Computed values

- NiGdO₃ [R3̄c, #167]: DFT (PBEsol) density 8.460 g/cm^3, avg. NN distance r_NN 1.984 Å, cell parameter a 5.379 Å, lattice parameter c 12.41 Å, average distance from the Gd site to its 9 nearest neighbors 2.504 Å
- Mo₄C₃ [I4/mmm, #139]: r2SCAN meta-GGA density 8.781 g/cm^3, avg. NN distance r_NN 2.104 Å, cell parameter a 4.317 Å, lattice parameter c 8.518 Å, Mo-site bond distance averaged over the first neighbor shell 2.143 Å